Simulation summary

Si-centred dangling bond with O₂Si back-bonds near the interface of SiO₂ grown on Si(110), 1.4 Å into the amorphous SiO2 from interface 1, total charge 0, reaction: Si-H + H′2 → Si-H′ + HH′
functional: RPBE
remark: one path at one site in one model; the same calculation in HSE06 missed its lab check
energy of the initial state relative to the neutral passivated site alone and H2 in the gas: 0.88 eV
energy of the transition state relative to the neutral passivated site alone and H2 in the gas: 2.68 eV
energy of the final state relative to the neutral passivated site alone and H2 in the gas: 0.28 eV

hydroxylated α-Al₂O₃(0001) (15.3 bridging OH/nm²), ordered monolayer of the aminosilane C14H16F17NSi (O-H* + R-SiMe2(NMe2) → O-SiMe2R* + HNMe2, R = 1H,1H,2H,2H-perfluorodecyl)
functional: BEEF-vdW on rev-vdW-DF2 geometries
remark: this kind of calculation missed its lab check
packing density with the lowest energy per molecule (out of 2.04, 2.56 and 3.41): 2.04 molecules/nm²

amorphous In-Ga-Zn-O (In:Ga:Zn = 3:1:2), O atom (bonded to 2 In, 1 Ga and 1 Zn at 1.90 to 2.33 Å), pristine, quenched model 7
functional: r²SCAN with semicore states
remark: such values missed their lab check; a learned potential made the glass
quadrupole coupling C_Q of ¹⁷O: 2.94 MHz

anatase TiO2 with 4 Te for Ti in 8 formula units, one quasi-random cell, stress-free, space group P1
functional: r²SCAN+rVV10
remark: not checked against measurements; the anatase cell is partly reconstructed; functionals give different forms of the anatase cell
effective coordination number of Ti: 5.1
largest displacement of Ti from its ideal site: 0.92 Å
largest displacement of O from its ideal site: 1.63 Å

β-ZrF₄ (100) surface, reaction Zr* + 4 F* + 4 SiH4(g) → Zr vacancy + ZrH4(g) + 4 SiH3F(g) at a top Zr atom (originally bonded to 6 F), surface area of 1.54 nm² per cell
functional: r²SCAN+rVV10
remark: this method missed its lab check on which materials etch
overall reaction energy per atom removed: 8.51 eV

gas-phase dissociative ionization e⁻ + BCl2(NHtBu) → BCl2 + NHtBu⁺ (rearranged) + 2 e⁻
functional: PBE0-D3(BJ)//ωB97X-D3(BJ)
remark: not checked against measurements
thermochemical threshold energy at 0 K: 10.35 eV

β-Si3N4(0001) with 6.0 OH and 6.0 NH per nm², reaction OH* + AcOH → OAc* + H2O (AcOH = acetic acid), 1.50 nm² cell, gas at 10 Pa
functional: transition-state theory on optB88-vdW//r²SCAN+rVV10
remark: r2SCAN+rVV10 missed its lab check on sticking probabilities; the slab has a lower form
log10 of the net rate per site in s⁻¹, ignoring competing reactions (150 °C): -11.7
log10 of the net rate per site in s⁻¹, ignoring competing reactions (250 °C): -9.7
log10 of the net rate per site in s⁻¹, ignoring competing reactions (350 °C): -8.2
log10 of the net rate per site in s⁻¹, ignoring competing reactions (450 °C): -7.2

Si(111):H with one H on every top-layer Si atom, plus 10.4 adsorbed H per nm², reaction 1/2 H2(g) → H(surface), surface area of 1.15 nm² per cell
functional: rev-vdW-DF2//r²SCAN+rVV10
remark: r2SCAN+rVV10 missed its lab check on metals; a rebuilt layer, which a real surface needn't reach
mean reaction energy (from zero up to this coverage): 0.12 eV
mean reaction energy (from 6.9 per nm² up to this coverage): 0.08 eV

gas-phase reaction IrCp(C2H4)(CO) → IrCp(CO) + C2H4
functional: CCSD(T)//PBE0-D3(BJ)
remark: not checked against measurements; a ground state's spin is unsure
bond dissociation enthalpy at 298 K: 259.1 kJ/mol

elementary step *NH₂ + *O → *NH + *OH on the Si-terminated (011) surface of PtSi (b < a < c setting)
functional: harmonic transition-state theory on RPBE//rev-vdW-DF2
remark: the surface itself rearranges
log10 of the forward rate constant in s⁻¹ (200 °C, per site at unit coverages): 9.0
log10 of the forward rate constant in s⁻¹ (300 °C, per site at unit coverages): 9.6
log10 of the forward rate constant in s⁻¹ (400 °C, per site at unit coverages): 10.0
log10 of the backward rate constant in s⁻¹ (300 °C, per site at unit coverages): 12.3

gaseous BMe2(AsH3)⁺, singlet, cation of: (arsine)dimethylboron
functional: ωB97X-D3(BJ)
zero-point energy: 2.781 eV

monoclinic zirconium dioxide, As_Zr defect, charge -2, spin 1/2, about C1 symmetry, nucleus: O with 3 Zr at 2.06 to 2.17 Å, 3.34 Å from the atom with the most spin
functional: hybrid DFT (HSE06)
remark: this charge is never the stable one
isotropic ¹⁷O hyperfine coupling a: -10.6 MHz
axial ¹⁷O hyperfine coupling b (A∥ = a + 2b): -2.75 MHz
net spin on the atom (in its Voronoi cell): 0.033 electrons
net s spin on the atom (in its PAW sphere): 0.001 electrons
net p spin on the atom (in its PAW sphere): 0.012 electrons

a-InGaZnO₄ with 6.9 OH/nm², reaction O-H* + O-MoF5* → (O)2MoF4* + HF (later ligand exchange; following O-H* + MoF6 → O-MoF5* + HF; the grafted Mo is bonded to one O and one OH of the surface), A = 1.16 nm² per surface cell
functional: transition-state theory on rev-vdW-DF2//r²SCAN+rVV10
remark: r2SCAN+rVV10 missed its lab check on barriers; one patch of a glass that a learned potential made
log10 of the rate constant of crossing the barrier in s⁻¹ (100 °C): 2.2
log10 of the rate constant of crossing the barrier in s⁻¹ (200 °C): 4.6
log10 of the rate constant of crossing the barrier in s⁻¹ (300 °C): 6.1
log10 of the rate constant of crossing the barrier in s⁻¹ (400 °C): 7.1

interstitial O₂ in a-InGaZnO with In:Ga:Zn = 2:1:3, at a site beside a void where it rests at charge 0 as a triplet O2 molecule, with O bonded to Zn at 2.39 Å, and O bonded to Zn at 2.20 Å, Zn at 2.35 Å
functional: DD-PBE0
remark: a learned potential made the glass; not checked against measurements, and a related check on crystals missed; one site in one model
effective correlation energy U: -0.06 eV

TS for F penetration into the Al/Co-terminated CoAl(110) surface, F at 1.5 at./nm², between its strongest binding sites on the surface and within 2.15 Å below it
functional: rev-vdW-DF2
largest displacement of a host atom: 0.70 Å
strain energy of the host lattice: 1.65 eV

amorphous HfO2, reaction Hf-O + H2 → Hf-H + H-O of one molecule with one Hf-O bond, at one 2 Å bond picked as typical, with the attacked Hf bonded to 5 O, and the leaving O to 4 Hf at angles of 102°, 108° and 123° to the bond
functional: r²SCAN+rVV10
remark: this method missed its lab check on reaction energies; a learned potential made the glass; other bonds change too; the search is unsure in glasses with a metal; the attacked bond doesn't fully break
reaction energy (from the free gas and the empty glass, negative if favourable): 1.54 eV

zinc-blende GeSi, In_Si defect, ordered structure, -1 charge state
functional: DFT (PBEsol)
distance from In to Ge (the 4 nearest Ge): 2.54 Å
stretching force constant between In and Ge (the 4 nearest Ge): 7.4 eV/Å²

α-quartz SiO2 (P3221), Nb on Si's site, charge 0, spin 1/2, about C2 symmetry, nucleus: O with 2 Si at 1.61 Å, 4.26 Å from the atom with the most spin, mean of 2 alike
functional: r²SCAN on HSE06 geometries
quadrupole coupling eQVzz/h of ¹⁷O: -4.81 MHz
net spin on the atom (in its Voronoi cell): 0.001 electrons

polar orthorhombic (Pca21) Hf₀.₅Zr₀.₅O₂, (111) film, in-plane biaxial strain +2%, a single quasi-random Hf₁₆Zr₁₆O₆₄ configuration
functional: r²SCAN+rVV10
effective coordination number of Hf: 6.7
mean bond length of Hf: 2.143 Å
effective coordination number of Zr: 6.6
mean bond length of Zr: 2.154 Å
effective coordination number of O: 3.4
mean bond length of O: 2.148 Å

added La atom in a-Si:H (H content 10 at.%), net charge +3, Fermi energy at midgap, cell average over ground-state sites
functional: r²SCAN+rVV10 on r²SCAN geometries
remark: not checked against measurements; a learned potential made the glass; the glass settled further in some cells
solution energy (against bulk La): -1.11 eV
solution energy (against a free La atom): -5.33 eV

diamond-cubic germanium, Br_Ge defect, q = +1, no scattering by free electrons or holes
functional: HSE06 (partly with r²SCAN force constants) + T-matrix and Boltzmann transport
remark: the same calculation in r2SCAN missed its lab check on dopants that give free carriers; rough, as its electronic state depends on the k-points; rough, as an atom is too loosely held to be harmonic
lattice thermal conductivity at 300 K (1e17 defects/cm³): 66.3 W/(m K)
lattice thermal conductivity at 300 K (1e18 defects/cm³): 64.5 W/(m K)
lattice thermal conductivity at 300 K (1e19 defects/cm³): 54.5 W/(m K)
lattice thermal conductivity at 300 K (1e20 defects/cm³): 30.8 W/(m K)
lattice thermal conductivity at 300 K (1e21 defects/cm³): 10.9 W/(m K)

HfO₂ in the tetragonal P42/nmc phase with 6.25% cerium substitution on the cation sublattice, polar-phase (001) in-plane lattice, ε∥ = 0%, this phase in its lowest-energy epitaxial orientation, single quasirandom Hf₃₀Ce₂O₆₄ supercell
functional: r²SCAN+rVV10
volume per cation site: 33.59 Å³
mean in-plane stress (positive if tensile): 0.7 GPa

the gas-phase dissociative electron attachment e⁻ + AlH(OEt) → AlH + OEt⁻
functional: PBE0-D3(BJ)//ωB97X-D3(BJ)
remark: not checked against measurements
thermochemical threshold energy at 0 K: 1.90 eV

Mo (molybdenum) (Im-3m), Zr_Mo at a ⟨100⟩-type edge dislocation, slip vector ⟨100⟩ on (011), line sense along ⟨011⟩, one defect per 8.9 Å of dislocation length
functional: DFT (PBEsol)
distance from Zr to its nearest atom (in the bulk): 2.76 Å
Löwdin charge of Zr (in the bulk): -0.11 e